Simulation summary

crystal	symmetry	theory	strong optical absorption onset E<sub>onset</sub> at 10 μm⁻¹ [eV]	reflectance R at λ = 589 nm [%]	n(589 nm)	Im(ñ) at 589 nm	n(193 nm)	Im(ñ) at 193 nm
TiSn<sub>4</sub>S<sub>4</sub>Se<sub>6</sub>	No. 156	rev-vdW-DF2	1.430	35.95	3.539	1.224	1.315	2.307